Simulation summary

Crystal & Symmetry & Case & Method & Remark & Result \\
\hline
methylated amorphous SiO$_{2}$ with 2.8 Si-CH$_{3}$/nm² and 1.4 OH/nm² (model of SiOCH) & - & reaction CF3COOH → O2CCF3* + H* (opening one of the surface's Si-O bonds), 1.45 nm² cell & r2SCAN+rVV10 & not checked against measurements; one patch of a glass that a learned potential made; the slab may have a lower form & reaction energy from the separated reactants to the adsorbed products 0.14 eV \\
Si4O5N2 on Si(001) & - & Si atom (bonded to 3 O at 1.60 to 1.63 Å and 1 N at 1.70 Å; 3.0 Å from the defect's centre; 0.9 Å into the amorphous Si4O5N2 from the interface) at an N vacancy (charge -1; 3.0 Å into the amorphous Si4O5N2 from the interface) in a stack & PBEsol ΔSCF on HSE06 geometries & atoms' shifts narrowly missed their lab check; one small model of the interface; atoms move off their sites; the frozen core made Si's shifts 12% too large in test molecules; includes this model's interface dipole & Si 2p binding energy shift with respect to the average in the interior of defect-free silicon 2.46 eV; Si 2p initial-state shift with respect to the average binding energy in the interior of the silicon without the defect 0.89 eV; Si 2p BE shift due to core-hole screening, relative to the mean line inside the Si in the absence of the defect 1.57 eV \\
P21/c Hf$_{0.5}$Zr$_{0.5}$O$_{2}$ with 6.25% of the cations replaced by Er, charge-balanced by O vacancies at 1.56% site concentration & - & clamped to the polar phase's (001) plane at -2% biaxial strain, in its own lowest orientation, one quasi-random Hf15Zr15Er2O63 cell & r2SCAN+rVV10 & - & density ρ 8.218 g/cc; effective infrared-active mode frequency 363 cm-1 \\
BH$_{3}$ precursor or gas species adsorbed on hydroxylated anatase TiO$_{2}$(001), terminal OH site density 4.7/nm² & - & coverage 0.78 per nm², intact & rev-vdW-DF2//r2SCAN+rVV10 & not checked against measurements; the real surface's reconstruction is left out; counts from the monomer, though the vapour can be largely dimers; at best metastable, as a reacted form is lower in r2SCAN+rVV10 & adsorption energy (negative if bound) -1.16 eV \\
amorphous InGaZnO$_{4}$ (a-InGaZnO$_{4}$) & - & O atom (of those within 4 Å) whose 1s level changes most at an O vacancy (charge 0) & LAK with a full core hole on r2SCAN geometries & such values missed their lab check; a learned potential made the glass; some sites may ionize in a larger cell; some sites include a lasting rearrangement of the glass & average O K-edge NEXAFS onset energy (6 sites each bonded to 2 In and 1 Ga, 0.25 Mb cross-section criterion, 1 eV broadening, aligned using the experimental ZnO peak) 531.52 eV; mean O K-edge absorption onset over the 8 sites bonded to 2 In, 1 Ga and 1 Zn (cross-section threshold 0.25 Mb, 1 eV broadening, calibrated to the measured ZnO peak) 531.63 eV; average O K-edge NEXAFS onset energy (3 sites each bonded to 2 In and 2 Zn, 0.25 Mb cross-section criterion, 1 eV broadening, aligned using the experimental ZnO peak) 531.46 eV; average O K-edge NEXAFS onset energy (3 sites each bonded to 3 In and 1 Ga, 0.25 Mb cross-section criterion, 1 eV broadening, aligned using the experimental ZnO peak) 531.49 eV; average O K-edge NEXAFS onset energy (4 sites each bonded to 1 In and 2 Ga, 0.25 Mb cross-section criterion, 1 eV broadening, aligned using the experimental ZnO peak) 531.62 eV; mean O K-edge absorption onset over the 7 sites bonded to 1 In, 1 Ga and 1 Zn (cross-section threshold 0.25 Mb, 1 eV broadening, calibrated to the measured ZnO peak) 531.56 eV \\
an O vacancy holding one H in amorphous Ga-Zn oxide (Ga:Zn = 5:1) & - & charge 0, with H bonded to Ga at 1.75 Å, Ga at 2.03 Å, Ga at 2.19 Å, and 2.33 Å from the nearest O & DFT-r2SCAN & a learned potential made the glass & H Bader charge -0.44 e \\
orthorhombic GeSe & - & substitutional zirconium on the germanium site (ZrGe) & r2SCAN+rVV10 & - & Zr–Se nearest-neighbour bond length for charge +2 2.75 Å; displacement of Zr from the lattice site in charge state +2 0.75 Å; Zr–Se nearest-neighbour bond length for charge +1 2.72 Å; displacement of Zr from the lattice site in charge state +1 0.52 Å \\
loss of I⁻ from InBrI on gas-phase electron attachment to leave neutral InBr & - & - & PBE0-D3(BJ)//ωB97X-D3(BJ) & not checked against measurements & thermochemical threshold at 0 K -1.95 eV \\
a free-standing (010) film of 6 cation layers cut from monoclinic (P21/c) HfO2 & - & with 4 H2O taken up on each face per 26 Å² cell & r2SCAN on r2SCAN+rVV10 geometries & the same calculation in r2SCAN+rVV10 missed its lab check & surface formation energy (mean of both faces, relative to the crystal and free H2O at 0 K) -1.01 J m⁻²; ΔE$_{ads}$ per H$_{2}$O vs. the bare slab (exothermic if negative) -1.060 eV \\
amorphous Ta$_{2}$O$_{5}$ surface bearing 4.7 OH groups per nm² & - & methoxo(methyl)bis(methylcyclopentadienyl)hafnium adsorbed, 1.27 nm² cell, gas at 10 Pa & transition-state theory on ωB97M-V//r2SCAN+rVV10 & not checked against measurements; one patch of a glass that a learned potential made; the adsorbed molecule has a nearly broken bond; the slab has a lower form & log10 θ$_{eq}$ of the intact molecule at 250 °C, neglecting reactions 0.0 \\
one Sr atom on free-standing monolayer 1H-MoS2 with one S vacancy in the upper face & - & - & r2SCAN+rVV10 & this method missed its lab check; an electronic state is unsure & saddle-point energy for passing through, measured from the free-atom limit 4.80 eV; E$_{f}$ of the penetration transition state (μ_Sr = bulk Sr) 6.77 eV; E$_{TS}$ for penetration vs. adatom on the pristine sheet 6.52 eV \\
amorphous In-Ga-Zn-O (In:Ga:Zn = 5:1:6) & - & O atom (neighbours Zn at 1.92 Å (which has 4 O), Zn at 1.99 Å (3 O), Zn at 2.09 Å (4 O); H at 2.29 Å; 1.69 Å from the defect) at an O vacancy holding one H (charge -1; as H on metal; the missing O was bonded to 1 In, 1 Ga and 2 Zn; nearest metals Zn at 1.9 Å, Ga at 1.9 Å, In at 2.2 Å, Zn at 2.3 Å and Zn at 3.4 Å) & HSE06 ΔSCF on r2SCAN geometries & not checked against measurements; a learned potential made the glass; it may ionize in a larger cell; metals trap two of the electrons, and in HSE06 such forms are almost never as stable as charge +1; without the cell's charged background, about 0.2 eV higher per unit of positive charge & O 1s core-level shift (CLS) from the mean O binding energy in the pristine film -1.51 eV \\
isolated neutral Nb–I diatomic system & - & lowest electronic state found, positive if the I end is positive & scalar-relativistic r2SCAN & - & dipole moment μ at an interatomic distance of 0.35 Å -1.34 D; dipole moment μ at an interatomic distance of 0.4 Å -2.73 D; dipole moment μ at an interatomic distance of 0.45 Å -3.49 D; dipole moment μ at an interatomic distance of 0.5 Å -3.78 D; dipole moment μ at an interatomic distance of 0.6 Å -3.91 D; dipole moment μ at an interatomic distance of 0.7 Å 2.36 D \\
a 3-atom W cluster on Si(100)-(2×1), with one H on each dimer atom & - & lowest form found, including any reaction with the surface & r2SCAN+rVV10 & this method missed its lab check; an atom lies within the surface; it reacts with the surface, and a lower structure may well be missing & formation energy per atom with respect to bulk metal 2.61 eV; cohesive energy per atom of the adsorbed cluster, including its bonding to the surface, vs. free atoms (positive = bound) 5.74 eV \\
bare (110) face of tungsten & - & reaction Hf(NEtMe)4 → C12H31HfN4* + H* (by C-H scission; Hf(NEtMe)4 = tetrakis(ethylmethylamido)hafnium) at a full inhibitor layer of butanal (bound by butanal → C4H7O* + ½ H2; 4.0 per nm²), 1.48 nm² cell & r2SCAN+rVV10 & an unconfirmed saddle & Bader net atomic charge of the reacting W at the saddle point 0.32 e; Bader net atomic charge of the reacting C at the saddle point -0.24 e; Bader net atomic charge of the reacting H at the saddle point -0.22 e \\
Al3 Sc1 & Pm$\bar{3}$m, No. 221 & free-standing [110] nanowire (d = 0.78 nm), 16 atoms per repeat, as Al12Sc4 & RPBE on rescaled r2SCAN geometries & not checked against measurements & E − E$_{bulk}$ per atom at 0 K 0.731 eV/atom; energy relative to bulk, normalised to the nominal surface area (T = 0 K) 1.30 J m⁻² \\
amorphous In-Ga-Zn-O (In:Ga:Zn = 3:1:1) & - & In atom (neighbours O at 2.08, 2.08, 2.12 and 2.14 Å; H at 1.82 Å; nearest metal Zn at 3.28 Å; 1.82 Å from the defect) at an O vacancy holding one H (charge +1; as H on metal; the missing O was bonded to 3 In; nearest metals In at 2.1 Å, In at 2.1 Å, In at 2.1 Å, Ga at 3.5 Å and In at 3.8 Å) & DFT-r2SCAN & not checked against measurements; a learned potential made the glass; without the cell's charged background, about 0.2 eV higher per unit of positive charge; with the core hole its sign may differ & initial-state ΔBE(In 1s) vs. the In mean in the defect-free film 0.45 eV; initial-state ΔBE(In 1s) vs. the same atom without the defect 0.27 eV \\
H⁻ formation from gaseous CHF$_{2}$CF$_{2}$ by electron-induced ion-pair dissociation, leaving C$_{2}$F$_{4}$⁺ & - & parent molecule: 1,1,2,2-tetrafluoroethyl radical & PBE0-D3(BJ)//ωB97X-D3(BJ) & not checked against measurements & thermochemical threshold at 0 K 11.23 eV \\
N-decorated asymmetric Σ75 (3 $\bar{4}$ 0)/(2 $\bar{1}$1 10) GB (52.2°) in fcc Cu & - & lowest arrangement found, 2.09 solute atoms per nm² & DFT-r2SCAN & - & closest N-Cu approach 1.89 Å; ⟨q$_{Bader}$⟩ of solute N -1.23 e; avg. Voronoi volume (N solutes) 8.1 Å3 \\
Cr(CO)$_{6}$/Ir(111), clean surface & - & coverage 0.98 per nm², intact & r2SCAN+rVV10 & this method missed its lab check; at best metastable, as a reacted form is lower in r2SCAN+rVV10 & adsorption energy (negative if bound) -0.55 eV \\
wurtzite AlN doped with 25% Er on the cation sites & - & stress-free, one quasi-random Al36Er12N48 cell & DFT (LDA) & not checked against measurements & a-axis lattice constant 3.254 Å; lattice constant c 5.058 Å \\
the gas-phase reaction HfCl3(O2CH) → HfHCl3 + CO2 & - & - & ωB97M(2)//PBE0-D3(BJ) & not checked against measurements; the saddle lies below the separated products & one-step enthalpic barrier at 298 K 176.9 kJ mol⁻¹ \\
gas-phase reaction RuCp2 + HF → RuCpF + CpH & - & - & PBE0-D3(BJ) & - & modulus of the imaginary harmonic frequency of the transition structure 1001 cm-1; breaking F-H bond length in the transition state 1.199 Å; breaking Ru-C bond length in the transition state 2.904 Å; d(C-H) of the forming bond in the transition state 1.328 Å; d(Ru-F) of the forming bond in the transition state 2.130 Å \\
hydrogenated amorphous silicon carbonitride (SiCN:H) with 21% H (modelled as Si46N32C26H28) & - & reaction Si-C + NH3 → Si-NH2 + H-C of one molecule with one Si-C bond, at one 1.96 Å bond picked for a low transition state, with the attacked Si bonded to 1 H and 3 C, and the leaving C to 4 Si at angles of 87°, 99° and 117° to the bond & PBE0-D3(BJ) on r2SCAN+rVV10 geometries & the glass is a bond-switching model; this glass's gap and easiest reactions may be those of defects; the highest of 2 saddles & calculated zone-center band gap of the transition-state supercell 4.04 eV \\